clean RuAl(110), I atom (bonded to 2 Ru of the surface; one of 3 alike) of reacted SiI4 (split into ISi (on Ru) and 3 × I (on Ru)), adsorbate coverage of 1.00 per nm² by RPBE ΔSCF on r2SCAN+rVV10 geometries (remark: its lab check passed, but had no case like this; other products may be lower) → E_B(I 3d5/2) (E_F = 0, calibrated to one experimental line) 619.66 eV